First-principles data

Crystal  System  Method  Remark  Result
splitting of chemisorbed MoCl₅ into adsorbed MoCl₄ and a chlorine adatom on Si-terminated Mo₃Si(110)  -  RPBE//rev-vdW-DF2  the saddle has no imaginary mode on a rigid slab; it probably has a faster way to split  activation energy (Ea) relative to the adsorbed reactant state 0.27 eV; transition-state level on the energy profile, with the gas-phase reactant as zero -1.74 eV
Cl-covered Ge(110)  reaction GeH4(g) + Cl* → GeH3* + HCl(g) (exchange with a surface group; the two bonds swap partners) at a surface Ge atom, 1.36 nm² cell  r²SCAN+rVV10  not checked against measurements; a state may be no true minimum; includes the strain of a crowded layer  backward barrier from the adsorbed products 0.24 eV
Li single atom on defective free-standing 1H-MoSe₂ monolayer with a four-atom vacancy (1 Mo + 3 neighbouring Se) cut from the upper side  -  r²SCAN+rVV10  not checked against measurements; leaving the opening costs more  Ea for penetration of the sheet from above, from the landing site 0.26 eV; ΔE‡ for upward passage through the sheet, relative to the landing site on the lower face 0.16 eV
a-GaZnO (Ga:Zn = 5:1)  Ga atom (bonded to 4 O; 3.24 Å from the defect) at an O vacancy holding one H (charge +1; as H on metal; the missing O was bonded to 2 Ga and 2 Zn; nearest metals Ga at 1.9 Å, Zn at 2.0 Å, Zn at 2.3 Å, Ga at 2.4 Å and Ga at 3.2 Å)  LAK on r²SCAN geometries  such values missed their lab check; a learned potential made the glass  nuclear quadrupole coupling constant C_Q of ⁷¹Ga 10.4 MHz
dissociation of adsorbed cyclo[CH₂CH₂CH₂CH₂CH₂CH₂CH₂CH₂] into cyclo[CH₂CH₂CH₂CH₂CH₂CH₂CH₂CH]* and H* on Ru(0001)  -  rev-vdW-DF2  -  dTS(C-H), breaking bond 1.65 Å; magnitude of the TS imaginary frequency with the slab atoms held fixed 869 cm^-1; net Bader charge on the adsorbate in the activated complex -0.13 e; zero-point energy correction to the forward activation energy -0.19 eV
product complex of the gas-phase protolysis Al(N(CH3)2)3 + HCl → Al(N(CH3)2)2Cl + HN(CH3)2  singlet state  r²SCAN-D4//ωB97X-D3(BJ)  not checked against measurements  ΔH_298 with respect to the isolated reactants -208.6 kJ/mol
InGaZnO₄ quenched into the amorphous state at 3 K ps⁻¹  O vacancy (charge +1; the missing O was bonded to 1 Ga and 3 Zn; nearest metals Ga at 1.8 Å, Zn at 2.1 Å, Zn at 2.9 Å, Zn at 3.1 Å and Ga at 3.3 Å)  DFT (r2SCAN)  not checked against measurements; a learned potential made the glass; it may ionize in a larger cell; this form is never the stable one in HSE06  In, Ga and H hyperfine-induced ESR width (SD of the full spectrum about its centre) 89.2 mT; standard deviation of the full EPR spectrum due to In, Ga and H hyperfine splittings excluding the largest-contributing nucleus 10.1 mT; spin PR (fraction of the ~170-atom supercell) 0.031
rocksalt-structured GaN with substitutional Si (12.5% of cation sites) and charge-compensating cation vacancies (4.17% of cation sites)  fully relaxed Ga₄₀Si₆N₄₈ supercell, one special quasi-random structure  r²SCAN+rVV10  the same calculation in HSE06 missed its lab check  computed bandgap energy (counting any defect levels) 1.4 eV
Al atom dissolved interstitially in amorphous LaAlO₃  charge q = +3, EF − E_VBM = Eg/2, mean of the per-cell minimum-energy sites  DD-PBE0 on r²SCAN geometries  not checked against measurements; a learned potential made the glass  formation energy with μ_Al set to the energy of an isolated Al atom -7.44 eV
bixbyite In₂O₃  copper at an interstitial site (Cuᵢ), lowest-energy state along the hop path  hybrid DFT (HSE06)  a rival form or path lies close; the supercell may bias an open shell's anisotropy; not checked against measurements  lowest eigenvalue of the elastic dipole tensor in charge state +2, with the Fermi level at the VBM (positive for lattice expansion) 3.5 eV; P2 (principal elastic dipole components ordered P1 ≤ P2 ≤ P3, positive = expansive), q = +2, EF = E_VBM 8.8 eV; P_max(q = +2, EF = E_VBM), largest eigenvalue of the elastic dipole tensor (positive = expansion) 13.6 eV
polar orthorhombic Hf₀.₅Zr₀.₅O₂ whose cation sites are 6.25% Gd and 3.12% Ce, with 1.56% of the O sites vacant to compensate  fully relaxed Zr₁₅Hf₁₄Gd₂CeO₆₃ supercell, one special quasi-random structure  hybrid DFT (HSE06)  -  orientationally averaged static dielectric constant, clamped cell 23.8; static dielectric tensor component ε11 at fixed strain, with 1 along the long axis a 20.4; static dielectric constant along b at fixed strain 25.0; static relative permittivity εr along the polar c-axis at constant strain 25.9
Ti(HCl)CpNCl adsorbed on N/Ti-terminated TiN(100)  -  r²SCAN+rVV10//rev-vdW-DF2  the same calculation in rev-vdW-DF2 missed its lab check; some starts fell apart, so it may be short-lived  formation energy (reference states: Ti(s), CH₄(g), HCl(g), NH₃(g), H₂(g)) 2.86 eV